Computed values

## bare Ir(111), surface Ir atom (bonded to 9 Ir, and to O of the adsorbate; 0.1 Å above the adsorbate-free surface's top heavy atom; one of 4 alike) beside the adsorbed product of the step O2 → O* + O* (O2 dissociates at its O-O bond), coverage 0.98 per nm²
PBEsol ΔSCF on r2SCAN+rVV10 geometries results
remark: the product may have lower forms
BE(Ir 4f7/2) relative to the Fermi edge with single-line experimental calibration: 60.57 eV
binding energy offset of the iridium 4f7/2 photoemission peak from the substrate's own peak: -0.24 eV